Simulation summary

DFT-r2SCAN predicts that La<sub>3</sub>ScMg (C2/m, No. 12) has an elastic constant (C44) of 8.2 GPa, an elastic constant (C55) of 23.7 GPa, an elastic constant (C66) of 32.8 GPa, an elastic constant (C15) of -5.3 GPa, an elastic constant (C25) of 2.6 GPa and an elastic constant (C35) of 3.9 GPa.
DFT-r2SCAN predicts that ordered Hf<sub>2</sub>Sn<sub>0.5</sub>Si<sub>0.5</sub> (P4/mcc, No. 124) has an elastic constant (C11) of 229 GPa, an elastic constant (C12) of 94.5 GPa, an elastic constant (C13) of 72.2 GPa, an elastic constant (C33) of 266 GPa, an elastic constant (C44) of 104 GPa and an elastic constant (C66) of 78.2 GPa.
DFT-r2SCAN predicts that La<sub>3</sub>Ni<sub>2</sub>Zn<sub>2</sub>Si<sub>4</sub> (Immm, No. 71) has an elastic constant (C11) of 191 GPa, an elastic constant (C12) of 49.4 GPa, an elastic constant (C13) of 60.7 GPa, an elastic constant (C22) of 158 GPa, an elastic constant (C23) of 65.2 GPa and an elastic constant (C33) of 164 GPa.
DFT-r2SCAN gives Pd<sub>5</sub>Ag<sub>2</sub>Au<sub>5</sub> (C2/m, No. 12) an elastic constant (C46) of -0.6 GPa.
r2SCAN+rVV10 gives C<sub>10</sub>H<sub>24</sub>CdCl<sub>2</sub>N<sub>4</sub>S<sub>2</sub> (P-1, No. 2) an elastic constant (C24) of 2.9 GPa, an elastic constant (C25) of 0.9 GPa, an elastic constant (C26) of -1.4 GPa, an elastic constant (C34) of 0.4 GPa, an elastic constant (C35) of 0.2 GPa and an elastic constant (C36) of 0.7 GPa.
DFT-r2SCAN predicts that La<sub>3</sub>Ru (Pnma, No. 62) has an elastic constant (C44) of 10.5 GPa, an elastic constant (C55) of 13.7 GPa and an elastic constant (C66) of 12.0 GPa.
r2SCAN+rVV10 gives bismuth(III) telluride (C2/m, No. 12) (remark: elastically unstable) an elastic constant (C44) of 22.3 GPa, an elastic constant (C55) of 17.5 GPa, an elastic constant (C66) of 2.9 GPa, an elastic constant (C15) of -3.4 GPa, an elastic constant (C25) of 13.1 GPa and an elastic constant (C35) of 4.9 GPa.
r2SCAN+rVV10 predicts that C<sub>8</sub>H<sub>10</sub>FeN<sub>4</sub>O<sub>6</sub>S<sub>2</sub> (P-1, No. 2) has an elastic constant (C45) of -3.9 GPa, an elastic constant (C46) of 3.6 GPa and an elastic constant (C56) of 1.9 GPa.
r2SCAN+rVV10 predicts that Cd2Sn2AsP3 (C2) has an elastic constant (C44) of 39.4 GPa, an elastic constant (C55) of 26.2 GPa, an elastic constant (C66) of 40.8 GPa, an elastic constant (C15) of -11.4 GPa, an elastic constant (C25) of 0.4 GPa and an elastic constant (C35) of 9.9 GPa.
DFT-r2SCAN predicts that Lu<sub>3</sub>Rh<sub>9</sub>Sn<sub>3</sub>Si<sub>2</sub> (P-62m, No. 189) has an elastic constant (C11) of 278 GPa, an elastic constant (C12) of 104 GPa, an elastic constant (C13) of 133 GPa, an elastic constant (C33) of 276 GPa and an elastic constant (C44) of 86.8 GPa.
DFT-r2SCAN gives Ta<sub>2</sub>PdS<sub>5</sub> (C2/m, No. 12) an elastic constant (C11) of 73.9 GPa, an elastic constant (C12) of 30.4 GPa, an elastic constant (C13) of 18.7 GPa, an elastic constant (C22) of 218 GPa, an elastic constant (C23) of 43.1 GPa and an elastic constant (C33) of 177 GPa.
r2SCAN+U predicts that Ag<sub>2</sub>NiF<sub>4</sub> (Pbam, No. 55) has an elastic constant (C11) of 175 GPa, an elastic constant (C12) of 73.5 GPa, an elastic constant (C13) of 73.6 GPa, an elastic constant (C22) of 75.1 GPa, an elastic constant (C23) of 45.3 GPa and an elastic constant (C33) of 111 GPa.
r2SCAN+rVV10 predicts that C<sub>6</sub>H<sub>8</sub>CoO<sub>4</sub> (P2/c, No. 13) has an elastic constant (C46) of 8.0 GPa.
DFT-r2SCAN predicts that Hf<sub>4</sub>Ni<sub>3</sub>Pt (Pmm2, No. 25) has an elastic constant (C44) of 90.3 GPa, an elastic constant (C55) of 8.9 GPa and an elastic constant (C66) of 93.6 GPa.
DFT-r2SCAN gives CsZn₄B₃O₉ (P2/c) an elastic constant (C11) of 88.7 GPa, an elastic constant (C12) of 51.4 GPa, an elastic constant (C13) of 68.0 GPa, an elastic constant (C22) of 170 GPa, an elastic constant (C23) of 63.8 GPa and an elastic constant (C33) of 104 GPa.
DFT-r2SCAN predicts that Ru2ZrSi (Fm-3m) has an elastic constant (C11) of 427 GPa, an elastic constant (C12) of 141 GPa and an elastic constant (C44) of 96.4 GPa.
r2SCAN+rVV10 predicts that BaAu<sub>2</sub>GeSe<sub>2</sub>S<sub>2</sub> (C2, No. 5) has an elastic constant (C44) of 12.0 GPa, an elastic constant (C55) of 21.9 GPa, an elastic constant (C66) of 12.0 GPa, an elastic constant (C15) of -8.0 GPa, an elastic constant (C25) of -4.8 GPa and an elastic constant (C35) of -10.6 GPa.
r2SCAN+rVV10 predicts that Ni5SiS2 (I4/mmm) has an elastic constant (C11) of 208 GPa, an elastic constant (C12) of 52.9 GPa, an elastic constant (C13) of 30.4 GPa, an elastic constant (C33) of 71.1 GPa, an elastic constant (C44) of 29.3 GPa and an elastic constant (C66) of 98.2 GPa.
r2SCAN+U predicts that MgMnSnO<sub>4</sub> (Imma, No. 74) has an elastic constant (C11) of 207 GPa, an elastic constant (C12) of 81.4 GPa, an elastic constant (C13) of 115 GPa, an elastic constant (C22) of 286 GPa, an elastic constant (C23) of 118 GPa and an elastic constant (C33) of 196 GPa.
r2SCAN+U gives MgNiGeO<sub>4</sub> (Imma, No. 74) an elastic constant (C11) of 269 GPa, an elastic constant (C12) of 80.5 GPa, an elastic constant (C13) of 156 GPa, an elastic constant (C22) of 331 GPa, an elastic constant (C23) of 135 GPa and an elastic constant (C33) of 256 GPa.
DFT-r2SCAN predicts that AuP (Imma) has an elastic constant (C11) of 114 GPa, an elastic constant (C12) of 34.3 GPa, an elastic constant (C13) of 16.0 GPa, an elastic constant (C22) of 316 GPa, an elastic constant (C23) of 106 GPa and an elastic constant (C33) of 40.6 GPa.
DFT-r2SCAN gives FePt<sub>4</sub>CuGa<sub>2</sub> (P4/mmm, No. 123) (remark: elastically unstable) an elastic constant (C11) of 313 GPa, an elastic constant (C12) of 134 GPa, an elastic constant (C13) of 153 GPa, an elastic constant (C33) of 369 GPa, an elastic constant (C44) of 64.2 GPa and an elastic constant (C66) of -8.0 GPa.
DFT-r2SCAN predicts that MoPd2Ag (P4/mmm) has an elastic constant (C11) of 317 GPa, an elastic constant (C12) of 68.4 GPa, an elastic constant (C13) of 149 GPa, an elastic constant (C33) of 218 GPa, an elastic constant (C44) of 81.2 GPa and an elastic constant (C66) of 41.1 GPa.
r2SCAN+rVV10 gives Rb<sub>3</sub>TlO<sub>2</sub> (Pmmn, No. 59) an elastic constant (C44) of 11.7 GPa, an elastic constant (C55) of 6.5 GPa and an elastic constant (C66) of 9.6 GPa.